DFT results

Formula, System, Theory, Remark, Result
Ge(111):H (1 H per top Ge), "etch step (*Ge)GeH2F + H2O(g) → *GeH + GeH2F(OH)(g) (H2O breaking the last Ge-Ge back bond), A_cell = 1.25 nm²", rev-vdW-DF2//r²SCAN+rVV10, not checked against measurements, pre-reaction adsorption energy (negative = favorable) -0.32 eV; reaction energy ΔE_r (free reactants → free products) 0.31 eV; ΔE_rxn from isolated reactants to adsorbed products (before desorption) 0.14 eV; E_des of the gaseous product 0.16 eV
"fluorinated α-Al2O3(0001), with 15.3 F per nm²", "ligand transfer F* + TiCl4 → Cl* + TiFCl3, which hands Cl to a top Al atom (originally bonded to 3 O and 3 F; already with 2 Cl in place of as many F), 1.37 nm² cell", HSE06-D3(BJ)//r²SCAN+rVV10, not checked against measurements, "pre-reaction adsorption energy, negative for a bound state -0.53 eV"
H-terminated Si(100)-(2×1) (one H per dimer atom), "etch step H2O2(g) → H2O (near the surface, with no covalent bond to it) + O (on the site's neighbour Si and a further Si), with the surface's Si-Si and As-Si parted (the first reaction of H2O2 near the Si-Si back bond of (*Si)2(*SiH)SiH; doped with As; As in place of a subsurface Si, two bonds from the site), A_cell = 1.18 nm²", rev-vdW-DF2//r²SCAN+rVV10, "not checked against measurements; a state is metallic, and so sensitive to the k-mesh", pre-reaction adsorption energy (negative = favorable) -0.31 eV
α-cristobalite SiO2(101) with 4.9 F per nm², "ligand transfer F* + SnCl2 → Cl* + SnFCl, which hands Cl to a top Si atom (originally bonded to 3 O and 1 F), 1.63 nm² cell", r²SCAN+rVV10, not checked against measurements, "pre-reaction adsorption energy, negative for a bound state -0.55 eV; reaction energy ΔE = E(separated products) − E(separated reactants) 0.78 eV; energy of reaction from the isolated reactants to the adsorbed products, without desorption 0.22 eV; energy to desorb the gaseous product 0.56 eV"
β-Si3N4(0001) with 6.0 F and 6.0 NH per nm², "ligand transfer F* + SiHCl(CH3)2 → Cl* + SiHF(CH3)2, which hands Cl to a top Si atom (originally bonded to 3 N and 1 F), 1.50 nm² cell", ωB97M-V//r²SCAN+rVV10, not checked against measurements, "pre-reaction adsorption energy, negative for a bound state -0.57 eV; reaction energy ΔE = E(separated products) − E(separated reactants) 0.22 eV; energy of reaction from the isolated reactants to the adsorbed products, without desorption -0.28 eV; energy to desorb the gaseous product 0.51 eV"
GaN(0001)-(2×2):H with N adatoms, "reaction Mg(C5H5)2(g) + H* → MgC5H5* + C5H6(g) (exchange with a surface group; the molecule's C atom bonds to the surface group's H atom, and the rest of the molecule stays on the surface) at a surface N adatom, in-plane supercell area 1.05 nm²", ωB97M-V//r²SCAN+rVV10, not checked against measurements; a bond of the adsorbed molecule has already changed, "adsorption energy prior to reaction, negative for binding -1.20 eV"